{"formula": "alpha-quartz germanium dioxide", "sg": "P3121, No. 152", "case": "H-vacancy pair (H_i–V_Ge)", "xc": "HSE06 hybrid DFT", "remark": "v_Ge–H_i can rearrange into a lower defect", "metastable (−2/−1) CTL above the VBM [eV]": 4.32, "metastable (−2/−1) CTL below the CBM [eV]": 1.15}
{"formula": "(100) ordered CdTe0.25Se0.75 surface", "sg": "P-43m, No. 215", "case": "top layer a half-occupied layer of Cd, then 2 Se, from the bulk band edges", "xc": "r²SCAN+rVV10", "conduction band minimum below the vacuum level [eV]": 4.68}
{"formula": "BaMoO4", "sg": "P21/m", "case": "Co on Mo's site, in the growth that favours it most", "xc": "r²SCAN with HSE06 band edges", "formation energy at the VBM for charge state +1 [eV]": 1.90, "formation energy at the VBM for charge state 0 [eV]": 3.14, "formation energy at the VBM for charge state -1 [eV]": 5.70, "formation energy at the VBM for charge state -2 [eV]": 9.17, "formation energy at the VBM for charge state -3 [eV]": 13.69}
{"formula": "MgGa2V3O8", "sg": "C2/m", "case": "(001) surface, ending in half a plane of Mg over Ga, from the bulk band edges", "xc": "r2SCAN meta-GGA", "conduction band minimum below the vacuum level [eV]": 3.29}
{"formula": "fergusonite yttrium niobate", "sg": "C2/c, No. 15", "case": "Y-site Zr (Zr_Y)", "xc": "r²SCAN with HSE06 band edges", "remark": "further charges may be stable", "(0/+1) CTL above the VBM [eV]": 4.25, "(0/+1) CTL below the CBM [eV]": 0.99}
{"formula": "(10-11) CdI2-type magnesium iodide surface", "case": "top layer I, then Mg", "xc": "r²SCAN+rVV10", "half the trace of the surface stress tensor (tensile positive) [N/m]": 0.2}
{"formula": "dysprosium iodate (Dy(IO3)3)", "sg": "P21/c, No. 14", "case": "O-site S (S_O), Wyckoff position 4e at (0.37, 0.66, 0.05)", "xc": "r²SCAN with HSE06 band edges", "remark": "further charges may be stable", "E_ZPL (electron capture, initial charge +4) [eV]": 3.38, "dFC (electron capture, initial charge state +4) [eV]": 0.84, "mean phonon energy of the q → q − 1 electron-capture transition with q = +4 [meV]": 51, "lower bound on the Huang–Rhys factor S for electron capture in charge state +4": 16.4, "classical barrier for nonradiative electron capture in the +4 charge state [eV]": 1.94, "vertical emission energy for radiative electron capture by the +4 state [eV]": 2.55}
{"formula": "half-Heusler YPdSb", "sg": "F-43m", "case": "(100) surface, ending in half a plane of Pd over YSb, from the bulk band edges", "xc": "HSE06 hybrid DFT", "VBM depth below vacuum [eV]": 3.66}
{"formula": "MgGa2TeO6", "sg": "C2/c", "case": "(110) surface, ending in O over Ga and O, from the bulk band edges", "xc": "HSE06 hybrid DFT", "conduction band minimum below the vacuum level [eV]": 3.63}
{"formula": "Fe3S", "sg": "I-4, No. 82", "xc": "r2SCAN meta-GGA", "magnetic moment [Bohr magnetons per atom]": 2.10}
{"formula": "magnesium boron nitride (Mg3BN3)", "sg": "P63/mmc, No. 194", "case": "H in an interstitial position (H_i)", "xc": "DD-RSH-CAM", "(−1/+1) CTL above the VBM [eV]": 3.05, "(−1/+1) CTL below the CBM [eV]": 0.49}
{"formula": "KLiSe", "sg": "P4/nmm, No. 129", "case": "neutral vacancy on the K sublattice (V_K), potassium chemical potential at its upper limit", "xc": "r2SCAN meta-GGA", "formation energy without structural relaxation [eV]": 3.33}